Computed values

Formula; Space group; Case; Method; Remark; Principal ²⁷Al hyperfine value (smallest in size) [MHz]; Principal ²⁷Al hyperfine value (middle in size) [MHz]; Principal ²⁷Al hyperfine value (largest in size) [MHz]
wurtzite AlN; P63mc; Mg on Al's site next to Zr on Al's site, charge -1, spin 1/2, about Cs symmetry, nucleus: Al with 4 N at 1.87 to 1.88 Å, 2.96 Å from the atom with the most spin, mean of 2 alike; DFT-HSE06; the isotropic part lacks core polarization; 15.0; 15.9; 16.9